DFT (r2SCAN) predicts that Ru₂Mo in P6₃/mmc has a per-atom electron population of the occupied Mo(4d) states of 5.1, a centroid of the occupied Mo 4d PDOS (E_F = 0) of -2.46 eV, a per-atom electron population of the occupied Ru(4d) states of 7.1 and a centroid of the occupied Ru 4d PDOS (E_F = 0) of -3.46 eV.
DFT (r2SCAN) predicts that SnZn₂ in Cmcm has a Bader partial charge averaged over Zn sites of -0.02 e and a Bader partial charge averaged over Sn sites of 0.03 e.
hybrid DFT (HSE06) gives LaHBr₂ in P6₃/mmc a theoretical E_g (direct) of 4.90 eV and a theoretical band-gap energy (incl. SOC) of 4.88 eV.
DFT (r2SCAN) predicts that InAuPtSc in F4̄3m has an elastic tensor component C11 of 153 GPa, an elastic tensor component C12 of 128 GPa and an elastic tensor component C44 of 58.3 GPa.
DFT (r2SCAN) gives Al₂CuPtLa in P4/nmm a Fermi-level density of states of 0.72 per eV per atom.
DFT (r2SCAN) predicts that Pd₂CaP₂ in P4/mmm has a lightness in the CIE L*a*b* color space of 71, an a* coordinate in CIELAB color space of -3, a color parameter b* of 5 and a CIELAB chroma C* of 6.
DFT (r2SCAN) predicts that PdNi₃TiZrHfAs₄ in Pm has a magnitude of the Zr quadrupole coupling constant of 16.2 MHz, a highest-frequency Zr NQR line of 4.75 MHz, a principal EFG component V_zz at the Ti site of -2.22 ×10²¹ V/m², a titanium electric field gradient (EFG) asymmetry parameter of 0.09, a magnitude of the Ti quadrupole coupling constant of 13.2 MHz and a highest-frequency Ti NQR line of 2.83 MHz.
DFT (r2SCAN) predicts that Ni₁₂GeSi₃ in P4/mmm has an optical absorption per unit volume of a small spherical particle in water between 400 and 700 nm of 16 μm²/μm³ and an optical absorption per unit volume of a small spherical particle in water between 700 and 1350 nm of 2.2 μm²/μm³.
DFT (r2SCAN) predicts that Sn₂CaBa₂ in C2/m has a bulk-to-shear modulus ratio of 1.55, a longitudinal wave velocity of 3.29 km s⁻¹, a shear wave velocity of 1.94 km s⁻¹, a v_m of 2.15 km s⁻¹, a T_D of 188 K and a minimum lattice thermal conductivity of 0.34 W/m-K.
DFT (r2SCAN) gives GaPt₂BaGe in P4/nmm a reflectance at 450 nm of 42 %, a reflectance at 550 nm of 56 %, a reflectance at 633 nm of 54 % and a reflectance at 650 nm of 55 %.
DFT (r2SCAN) gives PdCoGe₂ in Pmc2₁ an elastic tensor component C44 of 106 GPa, an elastic tensor component C55 of 102 GPa and an elastic tensor component C66 of 84.9 GPa.
DFT (r2SCAN) predicts that SnIr₂Y₂ in C2/c has a lightness in the CIE L*a*b* color space of 74, an a* coordinate in CIELAB color space of 1, a color parameter b* of 1 and a CIELAB chroma C* of 2.
r2SCAN+rVV10 predicts that Mo₃TlTe₃ in P6₃/m has a light transmittance τ_v of a 10 nm layer of 23 %, a hyperbolic bandwidth of 0.23 eV and a mean ε2 over 800–2500 nm (interband only, no Drude term) of 2.6.
r2SCAN+U gives In2CrF5 in P-1 an average volume per atom of 16.5 Å^3/atom.
r2SCAN+rVV10 predicts that Na₆GeI₈ in Fm3̄m has a theoretical bandgap of 3.11 eV.
r2SCAN+rVV10 predicts that ScCuBaTe₃ in P2₁/m has a bulk elastic modulus of 42 GPa.
DFT (r2SCAN) predicts that SnMo₃Nb₃Ge in R3 has a distance between the nearest niobium and molybdenum atoms of 2.51 Å, a distance between the nearest niobium and germanium atoms of 2.84 Å and a distance between the nearest molybdenum and tin atoms of 2.86 Å.
r2SCAN shifted to the HSE06 gap predicts that U₂KCsO₇ in P4/mmm has a n_∞ of 1.99, a high-frequency dielectric constant of 3.97, a refractive index at a wavelength of 589 nm of 2.05, a birefringence Δn at long wavelengths of 0.007, a birefringence at 589 nm of 0.025 and a V-number of 22.
DFT (r2SCAN) predicts that Pt₃Ti₂Hf₃ in P6₃/mcm has an E_form of -0.99 eV per atom.
DFT (r2SCAN) predicts that potassium hexafluoroiridate(IV) in P3̄m1 has an E_form of -2.43 eV per atom.
DFT (r2SCAN) gives CuPd₁₄Ti in P4/mmm a principal EFG component V_zz at the Ti site of -0.98 ×10²¹ V/m², a titanium electric field gradient (EFG) asymmetry parameter of 0.00, a magnitude of the Ti quadrupole coupling constant of 5.87 MHz, a highest-frequency Ti NQR line of 1.26 MHz, a principal EFG component V_zz at the Cu site of 0.99 ×10²¹ V/m² and a copper electric field gradient (EFG) asymmetry parameter of 0.00.
DFT (r2SCAN) predicts that SnGaLa₆ in P4/mmm has an absolute value of the spin moment μ_S at the La site (SOC included) of 0.27 Bohr magnetons and a net spin moment with SOC of 2.53 μB per formula unit.
DFT (r2SCAN) predicts that SnCuDy₃S₇ in P6₃ (remark: 4f levels left out) has a theoretical bandgap of 1.83 eV.
DFT (r2SCAN) gives AlCrIr₂ in I4/mmm a magnitude of the Al quadrupole coupling constant of 0.504 MHz and a highest-frequency Al NQR line of 0.145 MHz.